At the r²SCAN+U level, LiMnF$_{4}$·H$_{2}$O in No. 62 shows a net moment of 0.44 μB/atom.

At the r²SCAN+rVV10 level, Bi$_{3}$Ba in No. 221 (remark: has imaginary modes; without LO-TO splitting) shows a top optical phonon of 112 cm-1.

According to HSE06 + spin-orbit coupling, free holes in tetragonal TaO$_{5}$P has a Seebeck coefficient at 900 K (doping 1e+18 per cm³) of 845 μV/K, a Seebeck coefficient at 900 K (doping 1e+19 per cm³) of 647 μV/K, a Seebeck coefficient at 900 K (doping 1e+20 per cm³) of 448 μV/K and a Seebeck coefficient at 900 K (doping 1e+21 per cm³) of 252 μV/K.

At the r²SCAN+rVV10 level, Sn$_{3}$BaS$_{6}$ in No. 11 shows a rms displacement at 298 K (S, a) of 0.111 Å, a rms displacement at 298 K (S, b) of 0.103 Å and a rms displacement at 298 K (S, c) of 0.112 Å.